DFT results

clean TiN(100), F atom (bonded to C, and to Ti of the surface; one of 2 alike) of intact adsorbed CH2F2, adsorbed at an areal density of 0.86/nm²; r2SCAN on r2SCAN+rVV10 geometries; Bader charge of F (ground state) -0.68 e
hydroxylated anatase TiO2(001), with 4.7 terminal OH per nm², F atom (bonded to Mo, and to Ti of the surface; F-Mo 2.06 Å, F-surface Ti 2.07 Å) of intact adsorbed MoF6, coverage 0.78 per nm²; r2SCAN on r2SCAN+rVV10 geometries (remark: the real surface's full reconstruction is left out; at best metastable, as a reacted form is lower); Bader charge of F (ground state) -0.68 e; Bader charge of F (with the core hole, counting its charge) -0.01 e; adsorbate's gain of Bader electrons with the core hole (which overstates the charge transfer) 0.21
zinc-blende ZnS(110) with as many H2S as top-layer Zn, one in three dissociated to SH and H, F atom (in F5W; bonded to W; F-W 1.86 Å; one of 4 alike) of the adsorbed product of the step S-H* + WF6 → S-WF5* + HF, adsorbed at an areal density of 0.82/nm²; r2SCAN on r2SCAN+rVV10 geometries (remark: the surface is metastable, as it has a lower form; the product may have lower forms); Bader charge of F (ground state) -0.61 e; range of the initial-state F 1s shifts over the like atoms (highest less lowest) 0.22 eV
(101) face of alpha-cristobalite SiO2 carrying 4.9 hydroxyls per square nanometre as single silanols, F atom (in C5HCuF6O2; bonded to C; one of 6 alike) of the adsorbed product of the step O-H* + Cu(hfac)2 → O-Cu(hfac)* + Hhfac, adsorbed at an areal density of 0.61/nm²; r2SCAN on r2SCAN+rVV10 geometries (remark: the product may have lower forms); Bader charge of F (ground state) -0.65 e; Bader charge of F (with the core hole, counting its charge) 0.08 e; adsorbate's gain of Bader electrons with the core hole (which overstates the charge transfer) 0.15; range of the initial-state F 1s shifts over the like atoms (highest less lowest) 0.14 eV
bare hexagonal La2O3(0001), F atom (bonded to 3 La of the surface) of reacted ClF3 (split into ClF (on La) and 2 × F (on La)), coverage 0.83 per nm²; r2SCAN on r2SCAN+rVV10 geometries (remark: other products may be lower); Bader charge of F (ground state) -0.81 e
monoclinic HfO2(001) after fluorination, with 7.6 F atoms/nm² in bridge sites, F atom (bonded to Si, and to Hf of the surface; one of 2 alike) of intact adsorbed SiF4, adsorbed at an areal density of 0.95/nm²; r2SCAN on r2SCAN+rVV10 geometries (remark: one of several forms of this termination; the surface is metastable, as it has a lower form; at best metastable, as a reacted form is lower); Bader charge of F (ground state) -0.80 e; Bader charge of F (with the core hole, counting its charge) -0.02 e; adsorbate's gain of Bader electrons with the core hole (which overstates the charge transfer) 0.17; range of the initial-state F 1s shifts over the like atoms (highest less lowest) 0.22 eV
adsorbate-free (100) surface of Si0.5Ge0.5 with p(2×2)-ordered tilted dimers, F atom (bonded to Si of the surface; F-surface Si 1.62 Å) of reacted XeF2 (split into Xe (with no bond to the surface) and 2 × F (on Si)), adsorbed at an areal density of 0.82/nm²; r2SCAN on r2SCAN+rVV10 geometries (remark: one random arrangement of the alloy; other products may be lower); Bader charge of F (ground state) -0.86 e; Bader charge of F (with the core hole, counting its charge) -0.06 e; adsorbate's gain of Bader electrons with the core hole (which overstates the charge transfer) 0.17
wurtzite ZnO(10-10) bearing 11.9 F per nm² after fluorination, surface F atom (bonded to 3 Zn; 3.0 Å below the adsorbate-free surface's top heavy atom; one of 2 alike) beside reacted HCl (split into Cl (on Zn) and H (on O)), adsorbed at an areal density of 0.75/nm²; r2SCAN on r2SCAN+rVV10 geometries (remark: the surface is metastable, as it has a lower form; other products may be lower); Bader charge of F (ground state) -0.79 e; Bader charge of F (with the core hole, counting its charge) -0.07 e; range of the initial-state F 1s shifts over the like atoms (highest less lowest) 0.17 eV
F-covered AlN(0001) (3 F per 4 topmost Al), surface F atom (bonded to Al, and to Al of the adsorbate; 0.1 Å below the adsorbate-free surface's top heavy atom) beside intact adsorbed AlMe2Cl, adsorbed at an areal density of 1.00/nm²; r2SCAN on r2SCAN+rVV10 geometries (remark: the slab has an unscreened polarization field; at best metastable, as a reacted form is lower; a bond of the surface opens); Bader charge of F (ground state) -0.89 e; Bader charge of F (with the core hole, counting its charge) -0.07 e
F-terminated Si(100)-(2×1) (one F per dimer atom), surface F atom (bonded to Al of the adsorbate; 1.0 Å below the adsorbate-free surface's top heavy atom) beside reacted AlEt3 (split into C4H10AlF (with F from the slab, on F) and C2H5 (on Si)), adsorbed at an areal density of 0.85/nm²; r2SCAN on r2SCAN+rVV10 geometries (remark: other products may be lower); Bader charge of F (ground state) -0.89 e; Bader charge of F (with the core hole, counting its charge) -0.08 e
osmium [P63/mmc], F at an interstitial site, ground-state configuration, F adjacent to 4 Os; DFT (r2SCAN); Bader charge of F -0.67 e; Bader volume of F 6.4 Å³
an extra F atom in amorphous Ta75Si25, in one cell, at the highest saddle of the easiest endless path, with nearby atoms Ta 2.14, Ta 2.17, Ta 2.29, Ta 2.31 Å away; DFT (r2SCAN) (remark: a learned potential made the glass); Bader charge of F -0.86 e; rough partial volume of F 8.7 Å³; largest displacement of a host atom (one of Si) 0.54 Å
calcium fluoride [Fm-3m], Y incorporated on the Ca sublattice adjacent to H at an interstitial site, charge 0, atom: F with 3 Ca at 2.26 to 2.40 Å and 1 Y at 2.28 Å, 2.3 Å from the defect; DFT (r2SCAN); Bader charge of F (ground state) -0.84 e; change in the Bader charge of F (from the perfect crystal) 0.01 e
cubic yttria, Ca incorporated on the Y sublattice adjacent to F incorporated on the O sublattice, charge 0, on the Y site with 6 O at 2.28 Å, atom: F with 3 Y at 2.33 to 2.46 Å, 1 Ca at 2.43 Å and 4 O at 2.86 to 2.99 Å, part of the defect; DFT (r2SCAN); Bader charge of F (ground state) -0.86 e
one additional F atom incorporated in an amorphous Ru72B28 matrix, in one cell, at the most stable site, with nearby atoms Ru 2.18, Ru 2.23, Ru 2.27, B 2.44, Ru 2.70, Ru 2.74, Ru 2.75 Å away; DFT (r2SCAN) (remark: a most stable site has a host atom moved to another place, and a lower one may have been missed; a learned potential made the glass); Bader charge of F -0.72 e; rough partial volume of F 10.2 Å³; largest displacement of a host atom (one of B) 2.60 Å
hydroxylated α-Al2O3 (0001) facet with bridge-bonded OH at a surface concentration of 15.3/nm², F atom (in a molecule with no bond to the surface; bonded to Cl) of intact adsorbed ClF3, adsorbed at an areal density of 0.73/nm²; r2SCAN on r2SCAN+rVV10 geometries; Bader charge of F (ground state) -0.41 e